Crystal & Symmetry & Functional & r²SCAN energy gap without spin-orbit interaction [eV] \\
\hline
Na3Ag3ZnCl8 & R-3m, No. 166 & DFT-r2SCAN & 3.27 \\